Computed values

compound, space group, method, result
In4As2PSb, "I-4, No. 82", MACE-MPA-0 (machine-learned potential), shear modulus (Hill average) 20.00 GPa; Young's modulus (Hill average) 53.03 GPa; highest zone-centre vibration of the computed cell 285.9 cm⁻¹; energy of mixing from In4P3Sb and In4As3Sb in the I-42m structure -0.729 meV/atom; Poisson's ratio (Hill average) 0.326; Vickers hardness (empirical estimate) 3.020 GPa
Li2Ag2Sn2SbAs3, "Fmm2, No. 42", PET-OMat-S (machine-learned potential), shear modulus (Hill average) 17.12 GPa; Young's modulus (Hill average) 45.47 GPa; highest zone-centre vibration of the computed cell 275.3 cm⁻¹; energy of mixing from LiAgSnSb2 and LiAgSnAs2 in the P-4m2 structure 4.051 meV/atom
Be2ZnCdSe3Te, Pmm2, SevenNet-l3i5 (machine-learned potential), shear modulus (Hill average) 23.50 GPa; Young's modulus (Hill average) 61.60 GPa; highest zone-centre vibration of the computed cell 480.4 cm⁻¹; energy of mixing from Be2Cd2Se3Te and Be2Zn2Se3Te in the Pmm2 structure 8.930 meV/atom; Poisson's ratio (Hill average) 0.311; longitudinal speed of sound in a polycrystal 4.132 km/s
Pd-Ni compound PdNi5, "P2/m, No. 10", MACE-MPA-0 (machine-learned potential), shear modulus (Hill average) 86.10 GPa; Young's modulus (Hill average) 226.2 GPa; Poisson's ratio (Hill average) 0.314; longitudinal speed of sound in a polycrystal 5.808 km/s; transverse speed of sound in a polycrystal 3.025 km/s; elastic Debye temperature 443.1 K
barium tin ruthenium oxide (Ba3Sn2RuO9), "P-3m1, No. 164", SevenNet-0 (machine-learned potential), shear modulus (Hill average) 69.71 GPa; Young's modulus (Hill average) 178.8 GPa; highest zone-centre vibration of the computed cell 686.6 cm⁻¹; energy of mixing from BaSnO3 and BaRuO3 in the Pm-3m structure 23.51 meV/atom
scandium indium gallium nitride (Sc4InGa3N8), "P2/m, No. 10", PET-OMAD-S (machine-learned potential), shear modulus (Hill average) 127.7 GPa; Young's modulus (Hill average) 302.6 GPa; highest zone-centre vibration of the computed cell 660.7 cm⁻¹
indium aluminum nitride (InAl2N3), "Cmc21, No. 36", MACE-MPA-0 (machine-learned potential), shear modulus (Hill average) 83.84 GPa; Young's modulus (Hill average) 215.6 GPa; Poisson's ratio (Hill average) 0.286; Vickers hardness (empirical estimate) 12.66 GPa; longitudinal speed of sound in a polycrystal 7.654 km/s; transverse speed of sound in a polycrystal 4.191 km/s
scandium aluminum indium nitride (Sc2AlInN4), "Cmmm, No. 65", SevenNet-l3i5 (machine-learned potential), shear modulus (Hill average) 117.4 GPa; Young's modulus (Hill average) 294.3 GPa; highest zone-centre vibration of the computed cell 629.7 cm⁻¹; energy of mixing from Sc3InN4 and Al3InN4 in the Cmmm structure 15.09 meV/atom